{"formula": "Cr1 Er1 O4", "sg": "I4₁22, #98", "xc": "r²SCAN+U", "magnitude of the O quadrupole coupling constant [MHz]": 2.60, "highest O NQR frequency [MHz]": 0.690}
{"formula": "Ca1 Ga2 Pd4", "sg": "P4₂/mnm, #136", "xc": "r2SCAN", "magnitude of the Pd quadrupole coupling constant [MHz]": 82.3, "highest Pd NQR frequency [MHz]": 24.1, "electric field gradient (EFG) V_zz at gallium nuclei [×10²¹ V/m²]": 6.51, "Ga quadrupolar asymmetry parameter η_Q": 0.09, "magnitude of the Ga quadrupole coupling constant [MHz]": 26.9, "highest Ga NQR frequency [MHz]": 13.5}